AlIn12P13 (space group R3)
functional: DFT-HSE06
calculated band gap: 1.56 eV

PaBaN2 (space group Fd-3m)
functional: r²SCAN+rVV10
calculated band gap: 0.00 eV

TaAlCa2O6 (space group R3)
functional: DFT-HSE06
calculated band gap: 6.14 eV

Ru3Ge4As3 (space group Im-3m)
functional: DFT-r2SCAN
calculated band gap: 0.00 eV